Simulation summary

We ran r²SCAN on antiperovskite InNSc3 (No. 221) and found that its room-temperature resistivity is 21.5 micro-ohm cm.
When SrZn5 (No. 62) is calculated with r²SCAN, the room-temperature resistivity is 36.9 micro-ohm cm.
When Pd5Se2 (No. 15) is calculated with PBEsol, the room-temperature resistivity is 97.2 micro-ohm cm.
When As5ThY4 (No. 87) is calculated with r²SCAN, the room-temperature resistivity is 18.3 micro-ohm cm.
When Y2Pd5Au5 (C2/m) is calculated with r²SCAN, the room-temperature resistivity is 12.2 micro-ohm cm.
When Y5Zr3N8 (R-3m) is calculated with r²SCAN, the room-temperature resistivity is 15.0 micro-ohm cm.
We ran r²SCAN on Al4C6Hf3 (No. 166) and found that its room-temperature resistivity is 34.2 micro-ohm cm.
We ran r²SCAN on SY2Zn (No. 63) and found that its room-temperature resistivity is 62.0 micro-ohm cm.
When LuZnSn (P63/mmc) is calculated with r²SCAN, the room-temperature resistivity is 23.6 micro-ohm cm.
We ran r²SCAN on Mg3Nd (No. 225) and found that its room-temperature resistivity is 19.3 micro-ohm cm.
When BaLa3Se4 (No. 194) is calculated with r²SCAN, the room-temperature resistivity is 41.8 micro-ohm cm.
When AlLiPd6 (No. 123) is calculated with r²SCAN, the room-temperature resistivity is 16.3 micro-ohm cm.
When N3SiTi4 (No. 194) is calculated with r²SCAN, the room-temperature resistivity is 36.9 micro-ohm cm.
We ran r²SCAN on Se3Sn2 (No. 164) and found that its room-temperature resistivity is 121.5 micro-ohm cm.
When La7Ni3 (P63mc) is calculated with PBEsol, the room-temperature resistivity is 280.0 micro-ohm cm.
When Sn2Ti (No. 70) is calculated with PBEsol, the room-temperature resistivity is 53.5 micro-ohm cm.
When IrCuAl2 (Cmme) is calculated with r²SCAN, the room-temperature resistivity is 25.0 micro-ohm cm.
We ran r²SCAN on Li3Ni7P4 (No. 12) and found that its room-temperature resistivity is 41.0 micro-ohm cm.
We ran PBEsol on N4Sc3Ta (No. 65) and found that its room-temperature resistivity is 15.1 micro-ohm cm.
We ran PBEsol on Y3As2Se (Immm) and found that its room-temperature resistivity is 16.4 micro-ohm cm.
When CCd2Th3 (No. 65) is calculated with r²SCAN, the room-temperature resistivity is 54.1 micro-ohm cm.
When Ir2SiZr (No. 63) is calculated with r²SCAN, the room-temperature resistivity is 52.5 micro-ohm cm.
We ran r²SCAN on Ga2Ho3Ni6 (No. 229) and found that its room-temperature resistivity is 101.9 micro-ohm cm.
We ran PBEsol on BaIn2 (No. 74) and found that its room-temperature resistivity is 36.9 micro-ohm cm.
When B4ScTi (No. 191) is calculated with r²SCAN, the room-temperature resistivity is 7.1 micro-ohm cm.
We ran r²SCAN on CuGe4Hf2 (No. 63) and found that its room-temperature resistivity is 26.2 micro-ohm cm.
We ran r²SCAN on AgBi2Y (No. 129) and found that its room-temperature resistivity is 22.6 micro-ohm cm.
When CaLaNi (No. 63) is calculated with r²SCAN, the room-temperature resistivity is 63.0 micro-ohm cm.
We ran r²SCAN on Al2Zr (No. 65) and found that its room-temperature resistivity is 15.6 micro-ohm cm.
When PdAu2Pb2 (C2/c) is calculated with r²SCAN, the room-temperature resistivity is 33.1 micro-ohm cm.
When C3Nb4Si MAX phase is calculated with r²SCAN, the room-temperature resistivity is 51.0 micro-ohm cm.
When MgCu2-type Al2Tb is calculated with r²SCAN, the room-temperature resistivity is 44.7 micro-ohm cm.